With r2SCAN+rVV10, we obtain for an O atom (bonded to H and C, and to Cu of the surface; donating an H bond to O) of intact adsorbed acetylacetone (enol) on bare Cu(100) slab (adsorbed at a surface density of 0.99 × 10¹⁴ per cm²) a d_O-H of 1.01 Å, a d_O-C of 1.42 Å, an O–Cu bond length to the surface of 2.10 Å, a d(H···O) of the donated H-bond of 1.59 Å and a z − z(top heavy atom of the adsorbate-free surface) of 2.1 Å.
With r2SCAN+rVV10, we obtain for an O atom (bonded to H and C, and to 2 La of the surface) of intact adsorbed HCOOH on bare h-La2O3(0001) (adsorbed at a surface density of 0.83 × 10¹⁴ per cm²) (remark: at best metastable, as a reacted form is lower; a bond of the surface opens) a d_O-H of 0.96 Å, a d_O-C of 1.58 Å, a shortest O(adsorbate)–La(surface) bond length of 2.69 Å, a max. O-La bond length (adsorbate-substrate) of 2.70 Å and a z − z(top heavy atom of the adsorbate-free surface) of 1.2 Å.